Calculated properties

DFT-PBE run on FeNiB2 in No. 38, (010)-oriented surface, 7.3 Å slab finished: magnetic moment per atom = 0.34 Bohr magnetons per atom
DFT-HSE06 run on Be2Al3GaO8 in No. 6, neutral missing O atom (v_O) (site 6 of 8), 42-atom simulation cell finished: calculated max. energy gap near E_F = 4.495 eV, calculated HOMO-LUMO gap = 4.495 eV
revPBE run on wurtzite gallium(III) antimonide in No. 186, (10-10)-oriented surface, 11.4 Å slab (remark: doubtful: it includes the strain energy of another functional's geometry) finished: γ_surf = 0.32 J m⁻²
DFT-PBE run on LuNiBi in No. 119, substitutional Pb on the Bi site (Pb_Bi), -1% (001) epitaxial strain, dopant fraction 1/8 (remark: doubtful: it includes the strain energy of another functional's geometry) finished: substitutional energy = 0.52 eV
MACE-MPA-0 (machine-learned potential) run on MgZnSi2O6 in No. 8 finished: heat of formation = -2.62 eV atom⁻¹
DFT-r2SCAN run on bcc elemental iron in No. 229, substitutional Mo dopant (Mo_Fe), substituted fraction x = 1/32 (remark: doubtful) finished: average DOS within approximately ±0.4 eV of the Fermi level = 0.701 states/eV per atom, spin polarization near E_F = -41.76 %, total spin magnetic moment of the cell = 77.31 μ_B, highest spin magnetic moment among all atomic sites = 2.772 μ_B
DFT-PBEsol run on NbWGeSi3 in Amm2, (010) surface, 9.2 Å film finished: average DOS within approximately ±0.2 eV of the Fermi level = 0.580 states/eV per atom
DFT (LDA) run on Ge4Si in No. 12, (100)-oriented surface, H-terminated 5.7 Å slab (remark: doubtful: it includes the strain energy of another functional's geometry) finished: surface formation energy with respect to the bulk and H2 molecules = 0.159 J m⁻²
DFT-PBE run on BZO (BaZrO3) in No. 140, substitutional As on the O site (As_O) (site 1 of 2), substituted fraction x = 1/18 finished: unit cell dimension a = 6.092 Å, lattice parameter c = 8.504 Å, average distance from the dopant site to its 2 nearest neighbors = 2.518 Å, atomic volume change ΔΩ/Ω_0 = 4.226 %
DFT-PBE run on WTiO4 in No. 44 finished: average DOS within approximately ±0.2 eV of the Fermi level = 0.401 states/eV per atom, spin polarization near E_F = 33.94 %, highest spin magnetic moment among all atomic sites = 0.830 μ_B
MACE-MPA-0+D3(BJ) (machine-learned potential) run on BiSbSe3 in No. 160, 2D form, 2L finished: energy of cleavage = 0.36 J m⁻²
DFT-PBEsol run on FeCoSi2 in No. 4 finished: unit cell dimension a = 4.418 Å, b = 4.418 Å, lattice parameter c = 4.422 Å, ρ = 6.578 g/cc, avg. NN distance r_NN = 2.283 Å, β (conventional cell) = 90.27 deg